Simulation summary

Q: What does PET-MAD-S 1.6 (machine-learned potential) give for Ag5In (R32)?
A: The elastic tensor component C44 is 23.96 GPa, the Hill-averaged Poisson ratio is 0.344, the longitudinal acoustic velocity (polycrystalline average) is 3.375 km/s, the shear sound speed (polycrystalline) is 1.644 km/s and the elastic Debye temperature θ_D is 209.5 K.

Q: What does PET-MAD-S 1.6 (machine-learned potential) give for PbBaSe2 (R-3m, #166)?
A: The bulk elastic modulus is 44 GPa.